crystal; symmetry; case; theory; remark; result
amorphous 1:1:4 indium-gallium-zinc oxide; -; "O atom (bonded to 1 In and 3 Zn; to 1 In and 2 Zn without the defect; 2.58 Å from the defect) at interstitial H (charge -1; as H on metal; nearest metals Zn at 1.6 Å, Zn at 1.7 Å, In at 2.9 Å, In at 2.9 Å and Zn at 3.0 Å)"; DFT (r2SCAN); "not checked against measurements; a learned potential made the glass; usually not the lowest form at this charge; without the cell's charged background, about 0.2 eV higher per unit of positive charge; with the core hole its sign may differ"; "initial-state O 1s binding energy relative to the average for oxygen in the defect-free film 0.01 eV; change in the atom's initial-state O 1s binding energy on introducing the defect 0.07 eV"
aluminum nitride; -; Ti incorporated on the Al sublattice complexed with Y incorporated on the Al sublattice, charge -1, spin 1, about Cs symmetry, nucleus: Al with 4 N at 1.84 to 1.90 Å, 3.15 Å from the atom with the most spin, mean of 2 alike; DD-PBE0 on HSE06 geometries; -; "²⁷Al quadrupolar coupling constant -3.81 MHz; integrated spin magnetization in the atom's Voronoi volume 0.008 electrons"
β-silicon nitride; -; Mg incorporated on the Si sublattice complexed with P incorporated on the Si sublattice, global-minimum configuration found for each charge state; DD-r2SCAN; not checked against measurements; "transition level ε(+1/0) measured from the VBM 0.64 eV; pressure coefficient of the (+1/0) charge transition level with respect to the valence band edge -2 meV/GPa; pressure coefficient of the (+1/0) transition level relative to the conduction band, as depth below the CBM 16 meV/GPa"
Al(CH3)2 on Al/Ir-terminated IrAl(110) in the presence of preadsorbed fluorine (9.8 × 10¹⁴ atoms/cm²); -; in-plane cell area 1.02 nm²; rev-vdW-DF2; "the surface itself rearranges; an adsorbed state may be short-lived; the layer has a lower arrangement that the search missed; the search may have missed a lower arrangement of the layer; may include a further rebuilding of the surface"; "q_ads (Bader) 0.94 e; ΔΦ_ads -0.81 eV; highest harmonic vibrational frequency of the adsorbate 3013 cm^-1"
a-GaZnO (Ga:Zn = 2:1); -; O atom (neighbours Ga at 1.84 Å (which has 4 O), Zn at 1.95 Å (4 O), Ga at 1.96 Å (5 O)), pristine, quenched model 8, 1 eV broadening, energies calibrated against the measured ZnO peak; r2SCAN with a full core hole; "such values missed their lab check; a learned potential made the glass"; "O K-edge absorption onset at a cross section of 0.25 Mb 532.22 eV; O K-edge XAS centroid (528–548 eV) 538.69 eV; oxygen K-edge absorption peak energy (1st of 2 peaks) 534.1 eV; energy of the 2nd of 2 peaks in the O K-edge XANES 538.6 eV"
extra O atom at an interstitial site near the amorphous Al2O3/amorphous InGa3Zn2O8 interface; -; 0.8 Å inward from interface 1 in amorphous InGa3Zn2O8, bonded to 1 O + 1 Zn at q = +1 and to 1 Al + 1 Ga + 1 Zn at q = -2; hybrid DFT (HSE06); "one site in one model; the glass itself may hold the carrier; includes a wider rearrangement of the stack; the defect moves or rebonds away from this site; not converged with the cell's size; its depth differs with its charge; this method missed its lab check"; "0/-2 CTL referenced to the VBM of amorphous InGa3Zn2O8 2.09 eV; EC − Et (0/-2, a-InGa3Zn2O8) 0.77 eV; 0/-2 CTL referenced to the VBM of amorphous Al2O3 1.83 eV; EC − Et (0/-2, a-Al2O3) 3.60 eV"
MFM capacitor at V = 0 (film: Pca21 Hf0.5Zr0.5O2 (001), both electrodes: TiN (111) with N termination); -; 8 cation planes thick, ordered alloy, rock-salt TiN strained to fit the film, abrupt single-domain model, polarization counted from cubic fluorite, with 1 O added for each outermost cation at its top interface; PBEsol on r2SCAN+rVV10 geometries; "not checked against measurements; an electrode reconstructed"; energy difference between polarization states (up minus down) 0.06 J m-2
intermediate in the gas-phase formation of HfClI3 and TiCl3I from HfI4 and TiCl4 via ligand exchange; -; singlet state, old and new bonds both present; PBE0-D3(BJ)//ωB97X-D3(BJ); not checked against measurements; 298 K enthalpy referenced to the isolated reactants -8.2 kJ/mol
ordered Hf0.5Zr0.5O2; Pc, No. 7; La incorporated on the Zr sublattice complexed with Ta incorporated on the Hf sublattice, alloy with ordered site occupancies, energetically preferred defect structure taken separately for each charge; hybrid DFT (HSE06); "the supercell may bias an open shell's anisotropy; not checked against measurements"; "dE_f/dε_∥ ((001) biaxial strain, tension positive, charge state -1, EF = E_VBM) -213 meV/%; formation energy change per unit tensile strain under [100] uniaxial stress, q = -1, EF at the valence band maximum -26 meV/%"
interfacial diffusion of Mg at the Rh(111)/α-Al2O3(0001) coincidence interface with Al termination; -; surface cell ratio 3:1, misorientation 30°, ε1 = -2.2% and ε2 = -2.2% in Al2O3; DFT (r2SCAN); "this method missed its lab check; an idealized interface; the cell's two interfaces act on each other across the thin layer"; "E(substitutional Mg) − E(most stable Mg state there) 0.06 eV; energy of the Mg–vacancy pair on the Rh lattice sites above the Mg ground-state configuration there 0.00 eV; Mg interstitial(cy) energy relative to the Mg ground-state configuration there 0.95 eV"
amorphous InGaZnO4 surface with 6.9 OH groups per nm²; -; band of the O-H stretch of hydrogen-bonded OH bonded to Ga and In (one mode per cell) at the reacting site before the step O-AlCl2* + H2O → O-AlCl(OH)* + HCl (earlier: AlCl3 monomer binds at O-H and loses Cl as HCl), in-plane cell area of 1.2 nm²; r2SCAN+rVV10; "not checked against measurements; one small patch, and a learned potential made the glass"; IIR per cell (E ⊥ surface) 15 km/mol
decomposition of SiH2I2* to SiHI2* + H* over Ni/Si-terminated NiSi(111) in the presence of preadsorbed atomic iodine (5.2 atoms/nm²); -; in-plane cell area 1.16 nm²; harmonic transition-state theory on RPBE//rev-vdW-DF2; the layer rearranges into a higher form than its reference, and a lower one may exist; log10 of the unblocked reaction probability per gas-surface encounter at 300 °C (no blocking by the layer) -22.1
gas-phase addition Rh(Me-amd)(CO)2 + CH3CH2I = Rh(Me-amd)(C2H5)I(CO)2; -; Me-amd: N,N'-dimethylacetamidinate; ωB97X-D3(BJ); -; "ΔS‡ (298 K, 1 bar, singlet path, vs. separated reactants) -182.6 J/(mol K); ZPE(TS) − ΣZPE(isolated reactants) for the singlet path -1.2 kJ/mol"
amorphous 2:3:1 indium-gallium-zinc oxide; -; "O atom (neighbours In at 2.07 Å (which has 5 O), In at 2.13 Å (6 O), In at 2.15 Å (6 O), In at 2.54 Å (4 O); 3.6 Å from the defect) at an O vacancy holding one H (charge -1; as H on metal; the missing O was bonded to 1 In and 2 Ga; nearest metals Ga at 1.7 Å, In at 1.8 Å, Ga at 2.1 Å, Ga at 3.0 Å and Ga at 3.5 Å)"; HSE06 on r2SCAN geometries; "such values missed their lab check; a learned potential made the glass; the structure isn't a minimum in HSE06; metals trap two of the electrons, and in HSE06 such forms are almost never as stable as charge +1; includes a lasting rearrangement of the glass"; "¹⁷O quadrupolar coupling constant C_Q 2.44 MHz; electric-field-gradient (EFG) asymmetry η 0.17"
niobium nitride; Fm-3m, No. 225; relaxed (110)[1-10] shear, constant hydrostatic P = 4 GPa, stress and strain measured from the pressurized state; DFT (r2SCAN); in r2SCAN the structure is unstable, or nearly so, even before it's strained; ΔV/V0 at shear strain γ = 21% 5.8 %
cluster of 3 Ag atoms on a MoSe2 monolayer; -; prior to any reaction with the substrate; DFT (PBEsol); "the same calculation in r2SCAN+rVV10 missed its lab check; the program warned about an electronic state"; flat-lying to heaped or upright conversion energy -0.27 eV